First-principles data

Task: estimate the r2SCAN meta-GGA result for In<sub>2</sub>Pd<sub>4</sub>Hf<sub>3</sub> [P-3m1, trigonal].
Answer: calculated band gap with SOC 0.00 eV

Q: What does r2SCAN+rVV10 give for LaSrTe<sub>2</sub> [R-3m, rhombohedral]?
A: The reflectance dip wavelength is 590 nm and the reflectivity at the bottom of the spectral dip is 11 %.

Q: What does r2SCAN meta-GGA give for GaRh<sub>4</sub>Ca<sub>2</sub>Ge<sub>3</sub> [P-4m2, tetragonal]?
A: The Drude plasma energy ħΩ_p is 4.17 eV, the r.m.s. Fermi speed is 5.21 ×10⁵ m/s, the ρ<sub>0</sub> × λ is 15.6 ×10⁻¹⁶ Ω m², the minimum plasma energy ħω_p is 3.32 eV, the highest plasma frequency ω<sub>p</sub> in any direction is 4.54 eV and the ρλ along the most favorable axis is 12.9 ×10⁻¹⁶ Ω m².

Q: What does r2SCAN meta-GGA give for PtLaRa<sub>2</sub>O<sub>6</sub> [Fm-3m, cubic]?
A: The interband contribution to ε<sub>2</sub> at 3 eV is 0.23 and the interband contribution to ε<sub>2</sub> at 5 eV is 4.1.

Task: estimate the r2SCAN meta-GGA result for Y5Co5Ga [Cmcm].
Answer: resistivity–mean free path product along the worst axis 94.2 ×10⁻¹⁶ Ω m²

Q: What does r2SCAN+U give for MgFe2AsO4 [C2/c]?
A: The avg. Bader charge (Mg) is 1.76 e, the avg. Bader charge (Fe) is 1.40 e, the avg. Bader charge (As) is 1.08 e and the avg. Bader charge (O) is -1.41 e.

Q: What does r2SCAN meta-GGA give for Nb<sub>2</sub>SrF<sub>11</sub> [Ibam, orthorhombic]?
A: The atomic volume is 15.4 Å³ per atom.

Task: estimate the r2SCAN meta-GGA result for Ag<sub>2</sub>MgSe<sub>2</sub>O<sub>6</sub> [C2/m, monoclinic].
Answer: band gap pressure coefficient 26.3 meV/GPa, calculated bandgap volume deformation potential α<sub>V</sub> -1.94 eV, calculated hydrostatic deformation potential of the lowest direct gap (dE/d ln V) -1.94 eV and bulk modulus under hydrostatic loading 73.9 GPa

Task: estimate the r2SCAN meta-GGA result for Al<sub>2</sub>Zn<sub>2</sub>Au<sub>4</sub>Sr<sub>3</sub> [P-3m1, trigonal].
Answer: atomic volume 24.6 Å³ per atom

Task: estimate the r2SCAN+rVV10 result for AuPbF<sub>5</sub> [C2/c, monoclinic].
Answer: m*<sub>DOS</sub>,h 4.9 m₀, N<sub>v</sub> at 300 K 2.7e+20 cm⁻³ and energy separation between the two highest valence bands 0.91 eV

Task: estimate the r2SCAN meta-GGA result for Ta2MnB2 [Immm].
Answer: net magnetization 0.00 μ_B/atom

Q: What does r2SCAN meta-GGA give for Ga<sub>7</sub>Ir<sub>5</sub>Y<sub>6</sub> [P6<sub>3</sub>/mcm, hexagonal]?
A: The principal EFG component V<sub>zz</sub> at the Y site is 3.54 ×10²¹ V/m² and the asymmetry parameter of the electric field gradient at Y is 0.63.

Q: What does r2SCAN meta-GGA give for SnMgTh [I4/mmm, tetragonal]?
A: The atomic volume is 27.2 Å³ per atom.

Q: What does r2SCAN+rVV10 give for Li<sub>2</sub>C<sub>5</sub>O<sub>5</sub>·2H<sub>2</sub>O [C2/c, monoclinic]?
A: The B/G ratio is 3.12, the compressional wave velocity is 5.03 km s⁻¹, the transverse wave speed c<sub>T</sub> is 2.38 km s⁻¹, the v<sub>m</sub> is 2.68 km s⁻¹, the Debye temperature T<sub>D</sub> is 376 K and the theoretical minimum κ<sub>L</sub> is 1.2 W/m·K.

Q: What does r2SCAN meta-GGA give for Mg4PtCu2 [R-3m]?
A: The ħω_p (intraband, unscreened) is 5.90 eV, the minimum unscreened plasma energy over polarizations is 5.15 eV, the lowest plasmon energy is 11.98 eV, the −Re(ε)/Im(ε) at a wavelength of 633 nm is 0.78, the total solar absorptance of an opaque surface is 29 % and the visible light transmittance of a 10 nm film is 25 %.

Q: What does r2SCAN meta-GGA give for Hf6CoBi2 [P-62m]?
A: The Hf–Co nearest-neighbor distance is 2.57 Å and the Hf–Bi nearest-neighbor distance is 3.02 Å.